Computed values

Ca3N2 [P-3m1], (11-20) surface, 9.6 Å film by hybrid DFT (HSE06) => E_vac − E_CBM 1.9 eV
ZrNCl, two-dimensional structure by hybrid DFT (HSE06) => E_vac − E_CBM 4.3 eV
cubic ThS2(111) surface [Fm-3m], 11.4 Å thin film by HSE12s => E_vac − E_CBM 3.4 eV
tetragonal Cs2AgCuBr6(100) surface [I4/mmm], 7.4 Å thin film by SOGGA => E_vac − E_CBM 5.4 eV
hexagonal CuZnAs(11-20) surface [P63mc], 8.2 Å thin film by DFT (r2SCAN) => E_vac − E_CBM 4.2 eV
cubic NaRaIrH6(110) surface [F-43m], 5.6 Å thin film by HISS+SOC => E_vac − E_CBM 1.1 eV
tetragonal BaCrO4(100) surface [I41/amd], 11.7 Å thin film by vdW-DF3-opt2 => E_vac − E_CBM 4.4 eV
monoclinic ordered In0.6Al0.4As0.2Sb0.8(100) surface [C2], 9.9 Å thin film by DFT (r2SCAN) => E_vac − E_CBM 4.0 eV
rhombohedral ordered Cd0.4Hg0.2Zn0.4Se(11-20) surface [R3m], 8.3 Å thin film by r2SCAN+D4 => E_vac − E_CBM 4.2 eV
monoclinic Li2NbO3(010) surface [C2/m], 13.2 Å thin film by BEEF-vdW => E_vac − E_CBM 3.5 eV
CsCeS2 [R-3m], (11-20) surface, 4.2 Å film by DFT-PBEsol => E_vac − E_CBM 2.3 eV
hexagonal CaCdPH(11-20) surface [P63mc], 4.2 Å thin film by HISS => E_vac − E_CBM 2.3 eV
monoclinic Al3PAs2(100) surface [C2], 17.8 Å thin film by DFT (LDA) => E_vac − E_CBM 4.7 eV
orthorhombic GaAl2As3(100) surface [Pmn21], 12.1 Å thin film by PBEsol+D3(BJ) => E_vac − E_CBM 4.3 eV
Ga2Al3N5 [I4/mmm], (001) surface, 10.3 Å film by BLYP => E_vac − E_CBM 2.1 eV
AgCl [P42/mnm], (110) surface, 22.5 Å film by rVV10 (remark: doubtful: the cells may differ in a second way, such as a distortion that only some of them made, so their differences needn't come from the stated change) => E_vac − E_CBM 5.1 eV; vs observed: AgCl (Fm-3m): electron affinity = 3 eV
rhombohedral GeBi2S4 [R-3m], two-dimensional structure, number of layers: 1 by DFT (LDA) => E_vac − E_CBM 5.6 eV
H2Cd2O3 [P-3m1], sheet, 1 layer by MGGAC => E_vac − E_CBM 2.4 eV
orthorhombic TiCl2 [Fmm2], two-dimensional structure, 3L by HSE06+D3 => E_vac − E_CBM 3.1 eV
orthorhombic HfSi2C3(100) surface [Imm2], 8.0 Å thin film by HLE16 => E_vac − E_CBM 4.2 eV
orthorhombic ordered Hg0.5Zn0.5S(010) surface [Pmc21], 6.9 Å thin film by DFT-PBEsol => E_vac − E_CBM 4.4 eV
GaVO4 [C2/m], (001) surface, 18.6 Å film by r2SCAN+D3(BJ)-ATM => E_vac − E_CBM 4.8 eV
monoclinic ordered Cd0.5Hg0.5Se(010) surface [Cm], 4.3 Å thin film by DFT-PBEsol => E_vac − E_CBM 4.0 eV
rhombohedral InSbGeTe4 [R3m], two-dimensional structure, number of layers: 1 by DFT (LDA) (remark: doubtful) => E_vac − E_CBM 5.0 eV